r²SCAN+D3(BJ) predicts that a Co-for-Ga substitution (Co_Ga) in GaS (R3̄m) (1/14 substitution) has a lattice constant a of 3.601 Å, a cell length c of 22.90 Å, a mean distance between the dopant and its 4 nearest neighbours of 2.277 Å and a relative change in volume per atom of -0.647 %.
DFT-HSE06 predicts that HgZn₂S₂Se (P3m1) has a lattice constant a of 4.012 Å, a cell length c of 9.883 Å, a mass density of 5.720 g cm⁻³, a mean nearest-neighbor separation of 2.416 Å and a minimum distance between any two atoms of 2.333 Å.